Computed values

When Ge₂STe (110) (space group P2₁/m, #11) (d_slab = 9.9 Å) is calculated with r2SCAN, the surface energy γ is 0.24 J/m². When the (110) surface of Mg4La5Al (space group P4/mmm) (5.5 Å film) is calculated with PET-OMat-S (machine-learned potential), the surface energy γ is 0.71 J/m².